crystal & symmetry & case & method & result \\
\hline
4H-SiC & P63mc & Sc on Si's site next to interstitial C, 4H polytype, charge -2, spin 1/2, on the quasi-cubic site of Si, about Cs symmetry & r2SCAN on HSE06 geometries & total spin-up minus spin-down population of the C atoms 0.71 electrons; total spin-up minus spin-down population of the Sc atoms 0.12 electrons; total spin-up minus spin-down population of the Si atoms 0.17 electrons \\
C & Fd-3m & Ge on C's site next to interstitial C, charge -1, spin 1/2, about Cs symmetry & HSE06 & total spin-up minus spin-down population of the C atoms 1.00 electrons; total spin-up minus spin-down population of the Ge atoms 0.00 electrons \\